Calculated properties

Calculations on BaLaNiRuO6 [I-4] with PBEsol (remark: doubtful: a missing or small moment may come from starting with too little spin, or none) yield a ΔHf of -2.03 eV per atom.

Calculations on Cu3Mo13 [Amm2] (strained +0.75% in shear between [100] and [001]) with HSE06 yield an electronic density of states near the Fermi level (within about 0.4 eV) of 0.584 states/eV per atom.